Calculations on (3-aminopropyl)triethoxysilane adsorbed on amorphous SiO2 with 4.1 OH per nm² (coverage 0.69 per nm², intact) with r2SCAN+rVV10 (remark: one small patch, and a learned potential made the glass; the surface is metastable, as it has a lower form) yield a shortest hydrogen bond (O-H···N, from the surface's H to the acceptor) of 1.51 Å, a largest change in Si-O bond length on adsorption of 0.024 Å and a largest change in C-O bond length on adsorption of 0.014 Å.

With r2SCAN+rVV10, we obtain for SiMe3(OMe) adsorbed on β-Si3N4(0001) with 6.0 F and 6.0 NH per nm² (molecular adsorption, coverage 0.67 nm⁻²) a shortest hydrogen bond (N-H···O, from the surface's H to the acceptor) of 1.96 Å and a largest change in Si-O bond length on adsorption of 0.012 Å.

Calculations on Si(nPr)(OMe)3 adsorbed on TiN(111), with a full layer of O in the places of the next N, and H on one O in three (molecular adsorption, coverage 0.62 nm⁻²) with r2SCAN+rVV10 (remark: an idealized termination) yield a shortest hydrogen bond (O-H···O, from the surface's H to the acceptor) of 1.75 Å, a largest change in Si-O bond length on adsorption of 0.025 Å and a largest change in C-O bond length on adsorption of 0.019 Å.

Calculations on MeOH adsorbed on hydroxylated α-Al2O3(0001), with 15.3 bridging OH per nm² (coverage 0.73 per nm², intact) with r2SCAN+rVV10 yield a shortest hydrogen bond (O-H···O, from the adsorbate's H to the acceptor) of 1.65 Å, a largest change in O-H bond length on adsorption of 0.033 Å, a largest change in C-O bond length on adsorption of -0.004 Å and a largest change in C-H bond length on adsorption of 0.003 Å.